Sc₆Se₅Sn (#12), In(Sc) (site 1 of 2), site fraction 1/24; r²SCAN+rVV10 (remark: doubtful: it includes the strain energy of another functional's geometry); ΔE_sub 2.7 eV